Computed values

* LiCl₂ [P-1, triclinic]: r2SCAN+rVV10 nearest neighbours (Cl–Cl) 2.04 Å, nearest neighbours (Li–Cl) 2.39 Å
* LiSr₂PuO₆ [P2₁/c, monoclinic]: r²SCAN nearest neighbours (Pu–O) 1.99 Å, nearest neighbours (Li–O) 2.14 Å, nearest neighbours (Sr–O) 2.52 Å
* Cs₂NpBr₂Cl₄ [I4/mmm, tetragonal]: r2SCAN+U nearest neighbours (Np–Cl) 2.61 Å, nearest neighbours (Np–Br) 2.78 Å, nearest neighbours (Cs–Cl) 3.85 Å
* K2GeSe2S [C2/m]: r2SCAN+rVV10 nearest neighbours (Ge–S) 2.29 Å, nearest neighbours (Ge–Se) 2.30 Å, nearest neighbours (K–Se) 3.20 Å